First-principles data

We ran r2SCAN on NaCuHfS3 in Cmcm and found that its mean atomic volume is 19.3 A^3/atom. When EuPtTiTe5 in Pm is calculated with r2SCAN, the mean atomic volume is 30.2 A^3/atom. We ran r2SCAN+rVV10 on Ga2Sn2O3 in P-3 and found that its mean atomic volume is 18.0 A^3/atom. We ran PBEsol on TiV2Al in I4/mmm and found that its mean atomic volume is 14.3 A^3/atom.